Calculations on Sr2ZnBi2 in Pbcm with r²SCAN+rVV10 yield a conduction-band density-of-states effective mass of 1.8 m_0, an effective DOS Nc (T = 300 K) of 6.3e+19 cm⁻³, a splitting between the lowest and second-lowest conduction bands of 0.00 eV, an effective mass of a hole (m*h) of 0.16 m_0, a hole DOS mass mdh of 0.23 m_0 and an effective DOS Nv (T = 300 K) of 2.7e+18 cm⁻³.

Calculations on CaLa₂Sn in P4/mmm with r2SCAN meta-GGA (remark: metallic, and in good metals electrons carry most of the heat) yield a Pugh's ductility index (B/G) of 1.69, a longitudinal sound velocity of 3.51 km s⁻¹, a shear wave velocity of 2.02 km s⁻¹, an average sound velocity of 2.24 km s⁻¹, a θ_Debye of 210 K and a κL,min of 0.42 W/(m·K).

With r2SCAN meta-GGA, we obtain for Y₃Cu₂Zn in P4/mmm a mean atoms-in-molecules (AIM) basin volume for Y of 17.0 Å^3, a mean atoms-in-molecules (AIM) basin volume for Cu of 25.3 Å^3 and a mean atoms-in-molecules (AIM) basin volume for Zn of 26.5 Å^3.

Calculations on La5AgTe8 in I-4 with r²SCAN+rVV10 yield an atomic volume of 31.9 A^3/atom.